compound & symmetry & case & method & result \\
\hline
monoclinic TiVB2 & P21/c, monoclinic & superlattice period 2 + 2 & vdW-DF2 & mean density of states in a window of roughly ±0.4 eV centred on EF 0.446 states/eV per atom \\
tetragonal Fe2Pt3Ni & P4/mmm, tetragonal & - & DFT (r2SCAN) & mean density of states in a window of roughly ±0.4 eV centred on EF 0.809 states/eV per atom; spin polarization ratio near the Fermi energy -60.78 %; maximum atom-resolved spin moment 3.281 μB \\